Calculated properties

Calculations on MgO2 [Pa-3] (-1.5% biaxial strain in the (001) plane) with SevenNet-0 (machine-learned potential) (remark: without LO-TO splitting) yield a highest-frequency Γ mode without LO–TO splitting of 739 cm^-1. With PBEsol, we obtain for YAsTe [P4/nmm] (at 4.5 GPa) a lowest optical-branch frequency at the BZ center (negative for an imaginary mode) of 54.26 cm^-1.